Simulation summary

the reaction Al(C2H5)3Cl* + ScCl2* → Al(C2H5)2Cl* + Sc(C2H5)Cl2* on Al/Sc-terminated Al3Sc(111) | r2SCAN+rVV10//rev-vdW-DF2 (remark: this method puts whole depositions too far uphill) | surface reaction energy ΔE, each adsorbate in its own cell -0.87 eV
amorphous In-Zn oxide (In:Zn = 1:1), In atom (bonded to 5 O; 3.82 Å from the defect) at an O vacancy (charge 0; the missing O was bonded to 2 In and 3 Zn; nearest metals Zn at 1.7 Å, In at 2.0 Å, Zn at 2.2 Å, Zn at 2.6 Å and In at 2.6 Å) | DFT-r2SCAN (remark: not checked against measurements; a learned potential made the glass; with the core hole its sign may differ) | ΔE_B(In 1s, initial state) with respect to the pristine-film In average 0.32 eV | initial-state In 1s core-level binding energy shift relative to the same atom in the defect-free structure 0.01 eV